Simulation summary

Compound  Case  Functional  Pd–N(ring) WBI  Wiberg bond order of the Pd–hydroxide bond  Lowest Pd–OH2 Wiberg bond index  Greatest Pd–O_w Wiberg index among the water ligands
[Pd(CH₃N₅)(OH)(H₂O)₂]+ in water  square planar, singlet, ligand bound by 1 ring N, protonated at ring N; ligand, in any protonation state: 5-aminotetrazolate  ωB97M-V/SMD//B3LYP-D4 with no outer waters  0.43  0.53  0.24  0.25